rhombohedral lanthanum aluminium oxide in R$\bar{3}$c, Ca$_\text{La}$–Ca$_\text{La}$ center, most favourable atomic arrangement for each defect charge; DD-r2SCAN (remark: rough, as the host's stress is far from linear; not checked against measurements); pressure coefficient of the (0/-1) charge transition level with respect to the valence band edge -18 meV/GPa; ∂(E$_{CBM}$ − ε(0/-1))/∂P 10 meV/GPa
A-lanthanum sesquioxide, Hf$_\text{La}$–Hf$_\text{La}$ center, most favourable atomic arrangement for each defect charge; r2SCAN (remark: depends on the cell's size; its two charges lie on unlike sites or axes; not checked against measurements); pressure coefficient of the (+2/0) charge transition level with respect to the valence band edge -1 meV/GPa; ∂(E$_{CBM}$ − ε(+2/0))/∂P 3 meV/GPa